Simulation summary

* amorphous In-Ga oxide (In:Ga = 2:1), O atom (neighbours Ga at 1.80 Å (which has 4 O), Ga at 1.82 Å (4 O), In at 2.20 Å (6 O); 2.54 Å from the defect) at an O vacancy (charge +2; the missing O was bonded to 1 In and 2 Ga; nearest metals Ga at 2.6 Å, In at 2.7 Å, In at 2.9 Å, Ga at 2.9 Å and Ga at 3.5 Å): HSE06 on r2SCAN geometries (remark: such values missed their lab check; a learned potential made the glass; includes a lasting rearrangement of the glass) quadrupole coupling C_Q of ¹⁷O 5.48 MHz, field-gradient asymmetry η 0.30
* Q³ α-cristobalite SiO2(101) surface (4.9 SiOH nm⁻²), band of the Hf-O stretch of OH bonded to Hf (mixed with the bend of OH bonded to Hf; the 3rd highest in wavenumber of 3 such; 2 modes per cell) at the reacting site before the step Hf-O-H* + TiCl4 → Hf-O-TiCl3* + HCl (earlier: HfCl4 binds at O-H and loses Cl as HCl, then H2O replaces the grafted group's Cl with OH, releasing HCl (three times)), 1.6 nm² cell: DFT (PBEsol) (remark: not checked against measurements; rough, from few k-points) infrared intensity (per cell, summed over both in-plane directions) 420 km/mol
* reaction TiCpCl3* → Ti(cyclo[CCHCHCHCH])Cl3* + H* on Al-terminated γ-TiAl(110) precovered with 7.3 Cl per nm², 1.37 nm² cell: harmonic transition-state theory on optB88-vdW//rev-vdW-DF2 (remark: the same calculation in rev-vdW-DF2 missed its lab check on clean surfaces' barriers; the surface itself rearranges; the layer rearranges into a lower form than its reference; counts from the reactant's rearranged layer; the top may be too high, as its layer is in a higher form than the reactant's; the search may have missed a lower arrangement of the layer; may include a further rebuilding of the surface; the layer is metastable; may be too fast, as any rise to the separated fragments isn't counted) log10 of the forward rate constant in s⁻¹ (200 °C) -0.9, log10 of the forward rate constant in s⁻¹ (300 °C) 1.4, log10 of the forward rate constant in s⁻¹ (400 °C) 3.0
* rearranged form of amorphous Si3N4 with NH2 and NH, then modified (added HF: 0.9 per nm²), recoil ejection of SiF from the surface, kick along the outward normal to the group SiF as a whole, which has 3 Si-N bonds to the surface and whose Si lies 2.60 Å below the highest atom, 1.16 nm² cell at 0 K: r2SCAN meta-GGA (remark: not checked against measurements; a learned potential made the glass) frozen-atom removal energy (to take neutral SiF far away with every atom frozen) 12.66 eV
* C2H6 adsorbed on the Al/Ru-terminated RuAl(110) surface: rev-vdW-DF2 longest C-H bond length within the adsorbate 1.12 Å, C-C bond length within the adsorbate 1.52 Å
* In-Ga-Zn oxide (amorphous, 4:2:3 metal atomic ratio), metal atom (of those within 4 Å) whose 1s level changes most at an O vacancy (charge +2): r2SCAN ΔSCF (remark: not checked against measurements; a learned potential made the glass; without the cell's charged background, about 0.2 eV higher per unit of positive charge; some sites include a lasting rearrangement of the glass) core-level In 3d binding-energy shift (relative to its element's mean in the defect-free film, mean over 11 sites where that is In) 0.49 eV, core-level In 3d binding-energy shift (relative to its element's mean in the defect-free film, lowest of 11 sites where that is In) -0.07 eV, core-level In 3d binding-energy shift (relative to its element's mean in the defect-free film, highest of 11 sites where that is In) 0.69 eV, core-level In 3d binding-energy shift (relative to its element's mean in the defect-free film, mean over the 4 sites where it's bonded to 4 O) 0.63 eV, core-level In 3d binding-energy shift (relative to its element's mean in the defect-free film, mean over the 7 sites where it's bonded to 5 O) 0.40 eV
* V single atom on free-standing 1H-phase MoS2 monolayer with one Nb dopant occupying one Mo site, where it lands, in a periodic sheet of 81 atoms: HSE06+rVV10 on r2SCAN+rVV10 geometries highest filled level relative to the vacuum (on the atom's side) -4.79 eV, lowest empty level relative to the vacuum (on the atom's side) -3.79 eV
* m-HfO2, niobium on the hafnium site adjacent to barium on the hafnium site (Nb_Hf–Ba_Hf), charge -2, spin 1/2, about C1 symmetry, nucleus: Nb with 7 O at 1.92 to 2.38 Å, part of the defect and with the most spin: HSE06 hybrid DFT (remark: not checked against measurements) quadrupole coupling eQVzz/h of ⁹³Nb -104 MHz, field-gradient asymmetry η 0.54
* H3PO4-induced splitting of the Si–N bond in a water-solvated silicon nitride cluster (SiF3-NHSiF3), 3 further explicit waters, etchant at 1 mol/L, associative path: PBE0-D3(BJ)/SMD//B3LYP-D4 (remark: this method missed its lab check) Gibbs energy of the reactant complex relative to the separated reactants (25 °C) 27.4 kJ/mol, Gibbs energy of the first transition state relative to the separated reactants (Si-O forms and 2 H transfers, 25 °C) 31.4 kJ/mol, Gibbs energy of the first intermediate relative to the separated reactants (adduct, 25 °C) -17.5 kJ/mol, Gibbs energy of the second transition state relative to the separated reactants (Si-O forms, 25 °C) 22.5 kJ/mol, Gibbs energy of the second intermediate relative to the separated reactants (adduct, 25 °C) 14.7 kJ/mol, Gibbs energy of the third transition state relative to the separated reactants (H transfer, 25 °C) 27.7 kJ/mol
* thermal ALD of NiSi on Ni/Si-terminated NiSi(111) from Ni(CH2CHCH2)2, then SiH2I2, doses: 10 Pa for 2 s then 100 Pa for 10 s, with 5 s purges: a mean-field microkinetic model on optB88-vdW//rev-vdW-DF2 (worse than guessing on published processes) (remark: this model missed its lab check; growth from the precursor alone may be false; the model has no sink for the precursor's carbon, so any that stays limits growth; some by-products' volatility is assumed; no growth of NiSi, with solid C favoured; that may be false, as this functional puts deposition too far uphill) net Ni growth per cycle (200 °C) 0.039 atoms/nm², net Si growth per cycle (200 °C) 0.037 atoms/nm²
* the reaction N2O* → NO* + N* on Ir(111) precovered with 3.1 acac per nm², 1.61 nm² cell, acac: acetylacetonate: harmonic transition-state theory on r2SCAN+rVV10//rev-vdW-DF2 (remark: the same calculation in rev-vdW-DF2 missed its lab check on clean surfaces' barriers; an adsorbed state may be short-lived; the layer has a lower arrangement that the search missed; the barrier may be far too high, as the path may not begin at the reactant's lowest pose; the search may have missed a lower arrangement of the layer) log10 of the forward rate constant in s⁻¹ (200 °C) 2.4, log10 of the forward rate constant in s⁻¹ (300 °C) 4.3, log10 of the forward rate constant in s⁻¹ (400 °C) 5.6
* HfO2/SiO2 on s-Si0.75Ge0.25(001) (pseudomorphic to Si), Si atom (bonded to 3 Si at 2.35 to 2.41 Å; 2.2 Å from the defect's centre; 7.3 Å into the Si0.75Ge0.25 from the Si0.75Ge0.25/SiO2 interface at the channel's lower face) at a Si vacancy (charge -1; spin moment 1 μB; 7.3 Å into the Si0.75Ge0.25 from the Si0.75Ge0.25/SiO2 interface at the channel's upper face) in a stack: PBEsol ΔSCF on HSE06 geometries (remark: atoms' shifts narrowly missed their lab check; one small model of the interface; the alloy is an ordered stand-in; the frozen core made Si's shifts 12% too large in test molecules) initial-state part of the Si 2p shift (relative to the mean line inside the Si0.75Ge0.25 without the defect) -0.24 eV